Calculated properties

| compound | symmetry | method | result |
|---|---|---|---|
| triclinic Cu2MnBr8 | P-1 | r²SCAN+U+rVV10 shifted to the HSE06 gap | refractive index at long wavelengths 2.51; electronic permittivity 6.30; refractive index at 589 nm 2.20; birefringence at long wavelengths 1.281; birefringence at 589 nm 0.797; onset of direct absorption at 1 per μm 1.53 eV |
| rhombohedral Cs3K2AgBi2 | R-3m | r²SCAN+rVV10 | formation energy -0.50 eV/atom |
| triclinic Mg2B2O5 | P1 | r²SCAN + SOC | valence spin splitting 0.00 meV; conduction spin splitting 0.00 meV |
| orthorhombic CaRh2Sn4 | Pnma | DFT (r2SCAN) | states at the Fermi level per eV per atom of its element (Ca 3d) 0.20; states at the Fermi level per eV per atom of its element (Rh 4d) 0.30; states at the Fermi level per eV per atom of its element (Sn 5s) 0.040; states at the Fermi level per eV per atom of its element (Sn 5p) 0.24 |
| triclinic C8H14CdCl2N6O2 | P-1 | r²SCAN+rVV10 | energy above hull 132 meV/atom; cohesive energy 4.42 eV/atom; density 2.05 g/cm³ |
| orthorhombic LiTeI4 | Cccm | r²SCAN+rVV10 | interband ε2 (3 eV) 15; interband ε2 (5 eV) 0.31 |
| tetragonal La4NiPd | P4/mcc | DFT (r2SCAN) | formation energy -0.32 eV/atom |
| orthorhombic PtCu3Au2 | Cmmm | DFT (r2SCAN) | states at Fermi level with spin-orbit coupling 0.28 per eV per atom |